Formula	Case	Functional	Remark	E$_{ads}$(H) − E$_{ads}$(CO) (r²SCAN) [eV]
NiAs-type PtSb	slab: large	r2SCAN	+0.55 eV on another face	0.83